When the (101) surface of chalcopyrite CdGeP2 in I-42d (ending in half a plane of P over Cd, from the bulk band edges) is calculated with HSE06, the electron affinity is 3.37 eV. Measurements on CdGeP2 (chalcopyrite, I-42d) find an electron affinity of 3.98 eV.